DFT results

Ca1 N2 Sn1 (space group I-42d, No. 122) was studied in DFT (LDA), where its softest optical mode frequency at q = 0 (negative if unstable) equals 160.0 1/cm.
tetragonal copper mercury iodide (uniaxial strain ∥ [001]: +3%) was studied in MACE-MPA-0+D3(BJ) (machine-learned potential) (remark: without LO-TO splitting), where its top zone-centre optical mode equals 141 1/cm.
Within PET-OMAD-S (machine-learned potential), Mg3 S1 Te3 Zn1 (space group R3m, No. 160) is found to have a softest optical mode frequency at q = 0 (negative if unstable) of 52.10 1/cm.
K2HgSnSe4 (space group I-42m) (at 1 GPa) was studied in DFT-PBEsol, where its softest optical mode frequency at q = 0 (negative if unstable) equals 36.83 1/cm, its orientationally averaged electronic relative permittivity εr,∞ equals 7.179, its zero-frequency electronic refractive index (directional average) equals 2.679 and its refractive index difference ne − no equals 0.550.